Calculated properties

[PBEsol+DMFT] orthorhombic RhPt intermetallic (No. 59): maximum long-time d-shell magnetic moment in the paramagnetic phase = 0.197 μB, max. d-shell μ_inst = 1.315 μB, quasiparticle mass enhancement 1/Z = 1.164
[MACE-MPA-0 (machine-learned potential)] trigonal YGa4AlAs6 (yttrium gallium aluminum arsenide) (No. 156): lowest zone-center optical phonon frequency (negative if imaginary) = 18.54 cm-1
[CHGNet 0.3.0+D3(BJ) (machine-learned potential)] 1T-tin diselenide (No. 164), [11-20]–[0001] shear strain: +3.38% (remark: doubtful: it relaxed to a cell whose proportions differ from the given one's by over 8%; without LO-TO splitting): highest optical phonon frequency at Γ = 173 cm-1
[optB88-vdW] ScSO (Cm) (remark: doubtful: the cell and its end members may not have kept one structure): excess enthalpy over a mechanical mixture of C2/m ScO2 and C2/m ScS2 = 105.2 meV atom⁻¹
[HISS+SOC] ScAlO3 (Pmc21): calculated energy gap = 6.30 eV
[PET-OMat-S (machine-learned potential)] tetragonal CaMgIn intermetallic (No. 139) (remark: without LO-TO splitting): highest optical phonon frequency at Γ = 222 cm-1
[PBEsol] tetragonal CaCo2GeP (No. 107): incompressibility = 117 GPa
[PBEsol] monoclinic Ga2AlAsS3 (No. 8): electron band mass = 0.17 m_e